Computed values

transition-state theory on optB88-vdW//r²SCAN+rVV10 predicts that (diisopropylamino)silane adsorbed on clean (110) facet of W (1.13 nm² surface unit cell, gas-phase pressure of 10 Pa) (remark: not checked against measurements) has a log10 of the equilibrium fractional coverage by the intact molecule, ignoring reactions (250 °C) of 0.0. transition-state theory on HSE06-D3(BJ)//r²SCAN+rVV10 gives Mo(CO)6 adsorbed on a full inhibitor layer of ethanethiol (bound by EtSH + OH* → C2H5S* + H2O; 4.5 per nm²), less one molecule per cell, on amorphous Al2O3 with 7.2 OH per nm² (1.11 nm² cell, gas at 10 Pa) (remark: not checked against measurements; one patch of a glass that a learned potential made; the slab has a lower form; with estimated vibrations) a log10 of the equilibrium fractional coverage by the intact molecule, ignoring reactions (250 °C) of -6.1. transition-state theory on r²SCAN+rVV10 predicts that tricarbonyl(2,3-dimethylbutadiene)ruthenium adsorbed on amorphous TiO2 with 4.1 OH/nm² (1.46 nm² surface unit cell, gas-phase pressure of 10 Pa) (remark: not checked against measurements; one patch of a glass that a learned potential made) has a log10 of the equilibrium fractional coverage by the intact molecule, ignoring reactions (250 °C) of -5.4. transition-state theory on optB88-vdW//r²SCAN+rVV10 predicts that (benzene)(1,3-cyclohexadiene)ruthenium adsorbed on a full inhibitor layer of (dimethylamino)trimethylsilane (bound by SiMe3(NMe2) → SiC5H14N* + ½ H2; 1.9 per nm²) on clean (0001) facet of Ru (1.57 nm² surface unit cell, gas-phase pressure of 10 Pa) (remark: not checked against measurements; with estimated vibrations) has a log10 of the equilibrium fractional coverage by the intact molecule, ignoring reactions (250 °C) of -7.4. transition-state theory on optB88-vdW//r²SCAN+rVV10 gives RuO4 adsorbed on a full inhibitor layer of iodoethane (bound by EtI → C2H5* + I*; 2.7 per nm²), less one molecule per cell, on bare Cu(111) (1.48 nm² cell, gas at 10 Pa) (remark: not checked against measurements; with estimated vibrations) a log10 of the equilibrium fractional coverage by the intact molecule, ignoring reactions (250 °C) of 0.0. transition-state theory on HSE06-D3(BJ)//r²SCAN+rVV10 predicts that trichloro(cyclopentadienyl)hafnium adsorbed on a full inhibitor layer of (dimethylamino)trimethylsilane (bound by SiMe3(NMe2) + H* → SiC3H9* + C2H7N; 2.5 per nm²), less one molecule per cell, on amorphous HfO2 with 6.7 OH/nm² (1.19 nm² surface unit cell, gas-phase pressure of 10 Pa) (remark: not checked against measurements; one patch of a glass that a learned potential made; with estimated vibrations) has a log10 of the equilibrium fractional coverage by the intact molecule, ignoring reactions (250 °C) of -1.1. transition-state theory on HSE06-D3(BJ)//r²SCAN+rVV10 predicts that H2 adsorbed on hydroxylated monoclinic ZrO2(-111), with 4.5 bridging OH per nm², carrying the product of MoCl5 → MoCl4* + Cl* (1.33 nm² cell, gas at 10 Pa) (remark: not checked against measurements; the precursor's own reaction is doubtful; the reference surface relaxed to a lower form) has a log10 of the equilibrium fractional coverage by the intact molecule, ignoring reactions (250 °C) of -7.6. transition-state theory on HSE06-D3(BJ)//r²SCAN+rVV10 gives MoOCl4 adsorbed on amorphous Ta2O5 with 4.7 OH/nm² (1.27 nm² surface unit cell, gas-phase pressure of 10 Pa) (remark: not checked against measurements; includes a surface proton's move; one patch of a glass that a learned potential made; the slab has a lower form) a log10 of the equilibrium fractional coverage by the intact molecule, ignoring reactions (250 °C) of 0.0. transition-state theory on r²SCAN+rVV10 gives bis(dimethylamino)dimethylsilane adsorbed on beta-Si3N4 (0001) with 6.0 OH and 6.0 NH groups per nm² (1.50 nm² surface unit cell, gas-phase pressure of 10 Pa) (remark: not checked against measurements; the slab has a lower form) a log10 of the equilibrium fractional coverage by the intact molecule, ignoring reactions (250 °C) of -5.2. transition-state theory on optB88-vdW//r²SCAN+rVV10 predicts that H2 adsorbed on surface-methylated a-SiO2 mimicking SiOCH (per nm²: 2.8 Si-CH3, 1.4 OH) with O-MoCl4* grafted by reaction of MoCl5 at O-H* (byproduct HCl) (1.45 nm² surface unit cell, gas-phase pressure of 10 Pa) (remark: not checked against measurements; one patch of a glass that a learned potential made; the reference surface relaxed to a lower form; the slab may have a lower form) has a log10 of the equilibrium fractional coverage by the intact molecule, ignoring reactions (250 °C) of -7.0. transition-state theory on optB88-vdW//r²SCAN+rVV10 gives (1,3-cyclohexadiene)(p-cymene)ruthenium adsorbed on amorphous WO3 slab with a surface OH density of 4.1 per nm², modeling the native oxide on tungsten (1.46 nm² surface unit cell, gas-phase pressure of 10 Pa) (remark: not checked against measurements; an electron probably moves on adsorption; one patch of a glass that a learned potential made; the adsorbed molecule is an ion) a log10 of the equilibrium fractional coverage by the intact molecule, ignoring reactions (250 °C) of -1.6. transition-state theory on optB88-vdW//r²SCAN+rVV10 gives HfCl4 adsorbed on a full inhibitor layer of aniline (bound by aniline → C6H6N* + ½ H2; 4.5 per nm²), less one molecule per cell, on bare TiN(100) (1.78 nm² cell, gas at 10 Pa) (remark: not checked against measurements; with estimated vibrations) a log10 of the equilibrium fractional coverage by the intact molecule, ignoring reactions (250 °C) of -6.7. transition-state theory on rev-vdW-DF2//r²SCAN+rVV10 predicts that GeH4 adsorbed on bare Si0.5Ge0.5(100) in the p(2×2) buckled-dimer reconstruction (1.22 nm² surface unit cell, gas-phase pressure of 10 Pa) (remark: not checked against measurements; one random arrangement of the alloy) has a log10 of the equilibrium fractional coverage by the intact molecule, ignoring reactions (250 °C) of -7.6. transition-state theory on rev-vdW-DF2//r²SCAN+rVV10 predicts that methanesulfonic acid adsorbed on clean (110) facet of Mo (1.12 nm² surface unit cell, gas-phase pressure of 10 Pa) (remark: this method missed its lab check on desorption; a lower, reacted state exists) has a log10 of the equilibrium fractional coverage by the intact molecule, ignoring reactions (250 °C) of -3.6. transition-state theory on ωB97M-V//r²SCAN+rVV10 gives tricarbonyl(2,3-dimethylbutadiene)ruthenium adsorbed on AlN(0001) with a mixed 3:1 NH2:NH3 termination, one group on every top Al atom (1.00 nm² surface unit cell, gas-phase pressure of 10 Pa) (remark: not checked against measurements; the polar slab has an unscreened field) a log10 of the equilibrium fractional coverage by the intact molecule, ignoring reactions (250 °C) of -8.0. transition-state theory on optB88-vdW//r²SCAN+rVV10 gives tricarbonyl(trimethylenemethane)ruthenium adsorbed on a full inhibitor layer of butanethiol (bound by BuSH → C4H9S* + ½ H2; 5.4 per nm²) on clean (111) facet of Pt (1.67 nm² surface unit cell, gas-phase pressure of 10 Pa) (remark: not checked against measurements; with estimated vibrations) a log10 of the equilibrium fractional coverage by the intact molecule, ignoring reactions (250 °C) of -9.2.